DFT results

orthorhombic CO2 in #60 | HLE17 | electron effective mass m* 0.84 mₑ
orthorhombic cesium zinc silicide (Cs2ZnSi) in #63, -1% (001) biaxial strain | PBEsol+D3(BJ) | electron effective mass m* 0.46 mₑ
tetragonal sodium scandium hydride (Na2ScH5) in #123 | SCAN | electron effective mass m* 0.90 mₑ
monoclinic C5FeS5 in #15 | DFT-LDA | electron effective mass m* 2.99 mₑ
cubic BaAsO3 in #225 | AM05 | electron effective mass m* 0.26 mₑ
Sn2SeTe, free-standing 2D crystal | GGA-PBEsol (remark: doubtful) | electron effective mass m* 0.09 mₑ
SrTlO6Br in P312 | DFT-LDA | electron effective mass m* 0.48 mₑ
rhombohedral sodium cadmium iodide (NaCdI3) in #148, +2% equibiaxial strain in (0001), other strain components zero | GGA-PBEsol | electron effective mass m* 0.25 mₑ
ZnSc2GeN4 in I-42m | N12 | electron effective mass m* 0.33 mₑ
alpha-KrF2 in #139, pressurized to 2 GPa | r²SCAN+rVV10 | electron effective mass m* 0.94 mₑ
Sn2SiSe3S in Cc | GLLB-SC (remark: doubtful) | electron effective mass m* 0.55 mₑ
monoclinic GeSi13 in #8, pressurized to 1.5 GPa | DFT-LDA (remark: doubtful) | electron effective mass m* 0.25 mₑ